Computed values

monoclinic Ti4MnCo (space group #10) by LDA => volume 13.3 Å³/atom